According to GGA-PBEsol, a Pb atom occupying a Pt lattice site (Pb_Pt) in L12 TiPt₃ (1-in-24 replacement) has a N(E) within ~0.4 eV of EF of 0.926 states/eV per atom.